DFT results

Within DFT-HSE06, Pb 4f7/2 core-level photoemission in beta-lead dioxide is found to have an E_B referred to the Fermi level of 133.45 eV.